First-principles data

Formula & Space group & System & Functional & Remark & Result \\
\hline
tetragonal Ta$_2$La$_2$BaN$_6$ & I4/mmm, #139 & temp. 600 K & r2SCAN & - & lattice thermal conductivity 2.8 W/(m K); isotopically pure lattice thermal conductivity 2.8 W/(m K); lattice thermal conductivity in 100 nm grains 2.5 W/(m K); lattice thermal diffusivity 1.2 mm²/s; isochoric heat capacity 2.41 MJ/(m³ K); heat capacity weighted anharmonic linewidth percent of frequency 6.4 \\
monoclinic RuFeLaSrO$_6$ & Pc, #7 & - & r2SCAN+U and HSE06 & signs depend on the cell's orientation & piezoelectric strain coefficient (d11) -0.8 pC/N; piezoelectric strain coefficient (d12) -1.5 pC/N; piezoelectric strain coefficient (d13) 1.0 pC/N; piezoelectric strain coefficient (d15) 1.0 pC/N; piezoelectric strain coefficient (d24) 0.7 pC/N; piezoelectric strain coefficient (d26) -2.7 pC/N \\
tetragonal Al$_8$Fe$_4$Ca & I4/mmm, #139 & - & r2SCAN & - & highest mode slope 6.0 cm-1/GPa; highest mode Gruneisen parameter 1.58; least Gruneisen parameter of modes from 50 cm-1 0.36; bulk modulus 100 GPa \\
monoclinic InBiTe$_3$ & P2$_1$/m, #11 & - & r2SCAN+rVV10 & has imaginary modes & most imaginary phonon frequency -12 cm-1; highest phonon frequency 209 cm-1 \\
half-Heusler IrTiAs & F$\bar{4}$3m, #216 & - & r2SCAN & - & vibrational free energy (50 K) 37 meV/atom; vibrational free energy (100 K) 34 meV/atom; vibrational free energy (200 K) 19 meV/atom; vibrational free energy (298 K) -7 meV/atom; vibrational free energy (600 K) -127 meV/atom; vibrational free energy (1000 K) -346 meV/atom \\
Sr2HfIrO6 & C2/m & - & r2SCAN & has imaginary modes & most imaginary phonon frequency -45 cm-1 \\
rhombohedral Bi$_2$Ge$_2$Te$_5$ & R3m, #160 & - & r2SCAN+rVV10 & without LO-TO splitting & highest zone-center phonon 183 cm-1 \\
rhombohedral HoCsS$_2$ & R$\bar{3}$m, #166 & p-type conduction & r2SCAN + spin-orbit coupling & - & Seebeck coefficient at 900 K (doping 1e+18 per cm³) 746 μV/K; Seebeck coefficient at 900 K (doping 1e+19 per cm³) 548 μV/K; Seebeck coefficient at 900 K (doping 1e+20 per cm³) 354 μV/K; Seebeck coefficient at 900 K (doping 1e+21 per cm³) 187 μV/K \\